DFT results

According to LAK on r²SCAN geometries, an In atom (neighbours O at 2.07, 2.07, 2.10, 2.13 and 2.30 Å; nearest metal Zn at 2.82 Å; 2.6 Å from the defect) at an O vacancy holding one H (charge 0; as H on metal; the missing O was bonded to 2 In, 1 Ga and 1 Zn; nearest metals Zn at 2.0 Å, Ga at 2.2 Å, In at 2.6 Å, In at 2.9 Å and Ga at 3.2 Å) in underdense amorphous InGaZnO4 of density 4.75 g/cm³ (remark: a learned potential made the glass; this form is never the stable one in HSE06) has a net s spin on the atom (in its PAW sphere) of 0.011 electrons, a net p spin on the atom (in its PAW sphere) of 0.007 electrons and a net d spin on the atom (in its PAW sphere) of 0.000 electrons.